Computed values

KRbAsOF$_{5}$ (Imm2) by r²SCAN+D4 => electron effective mass 0.80 electron masses